First-principles data

## zinc-blende HgS, Mn(Hg) center, on 1 of 16 sublattice sites
r2SCAN+rVV10 results
total spin moment m_s of the cell: 4.926 μ_B
maximum spin magnetic moment on a single atom: 4.295 μ_B

## C1 Y3, (11-20) film, ≈7-Å-thick layer
SG4 results
vacuum work function: 2.8 eV